Computed values

W3MoS2Se6 (Pm), uniaxial [010] strain of +3%; PBE+D3(BJ); m_h* (harmonic average over directions): 0.760 mₑ; strain-induced change in total energy: 9.478 meV atom⁻¹; uniaxial stress (tension positive): 5.255 GPa
Ba3ZrPb2O9 (P-3m1); PBEsol (remark: doubtful); m_h* (harmonic average over directions): 1.114 mₑ